With LC-ωPBE-D3(BJ)/SMD//B3LYP-D4, we obtain for the Si-H bond of SiF3-H broken by aqueous OH⁻ in the presence of N(CH3)4⁺ (associative mechanism, 3 additional explicit waters, preformed etchant complex at 1 mol/L) (remark: this method missed its lab check) a Gibbs energy of the first intermediate relative to the separated reactants (adduct, 25 °C) of -81.3 kJ/mol, a Gibbs energy of the second intermediate relative to the separated reactants (adduct, 25 °C) of -48.1 kJ/mol, a Gibbs energy of the third transition state relative to the separated reactants (Si-H breaks and 3 H transfers, 25 °C) of 17.5 kJ/mol and a Gibbs energy of the product complex relative to the separated reactants (25 °C) of -160.2 kJ/mol. Calculations on the aqueous cleavage of the Si-Si bond of SiF3-SiH2PH2 (a cluster model of phosphorus-doped silicon) by F⁻ (associative pathway, 3 additional explicit waters, etchant concentration 1 mol/L) with DLPNO-CCSD(T)/CBS//B3LYP-D4 plus ωB97M-V/SMD solvation (remark: this method missed its lab check) yield a Gibbs energy of the first intermediate relative to the separated reactants (adduct, 25 °C) of -18.7 kJ/mol, a Gibbs energy of the second transition state relative to the separated reactants (Si-O forms, 25 °C) of 2.8 kJ/mol, a Gibbs energy of the second intermediate relative to the separated reactants (adduct, 25 °C) of 3.3 kJ/mol, a Gibbs energy of the third transition state relative to the separated reactants (Si-Si breaks and 2 H transfers, 25 °C) of 54.4 kJ/mol and a Gibbs energy of the product complex relative to the separated reactants (25 °C) of -132.9 kJ/mol. Calculations on Si-N bond breaking by H2O (H2SO4-assisted, aqueous, Si3N4 cluster model SiF3-NHSiH3) (associative mechanism, 3 additional explicit waters, preformed etchant complex at 1 mol/L) with r²SCAN-D4/SMD//B3LYP-D4 (remark: this method missed its lab check) yield a Gibbs energy of the first intermediate relative to the separated reactants (adduct, 25 °C) of 31.2 kJ/mol, a Gibbs energy of the second transition state relative to the separated reactants (H transfer, 25 °C) of 27.4 kJ/mol, a Gibbs energy of the second intermediate relative to the separated reactants (adduct, 25 °C) of -7.7 kJ/mol, a Gibbs energy of the third transition state relative to the separated reactants (Si-O forms and H transfer, 25 °C) of 13.0 kJ/mol and a Gibbs energy of the third intermediate relative to the separated reactants (adduct, 25 °C) of -22.6 kJ/mol. Calculations on the reaction of the HF2⁻ anion with SiF3–OSiF3 (model compound for SiO2) that cleaves the Si–O linkage in water (associative pathway, 3 additional explicit waters, etchant concentration 1 mol/L) with ωB97M-V/C-PCM//B3LYP-D4 (remark: this method missed its lab check) yield a Gibbs energy of the first intermediate relative to the separated reactants (adduct, 25 °C) of -37.1 kJ/mol, a Gibbs energy of the second transition state relative to the separated reactants (Si-F forms and H transfer, 25 °C) of -25.2 kJ/mol, a Gibbs energy of the second intermediate relative to the separated reactants (adduct, 25 °C) of -42.9 kJ/mol, a Gibbs energy of the third transition state relative to the separated reactants (Si-O breaks and H transfer, 25 °C) of -39.7 kJ/mol and a Gibbs energy of the product complex relative to the separated reactants (25 °C) of -63.5 kJ/mol.